crystal; symmetry; method; heat of formation [eV atom⁻¹]
PtNi₃HfSi; P3m1; SevenNet-l3i5 (machine-learned potential); -0.5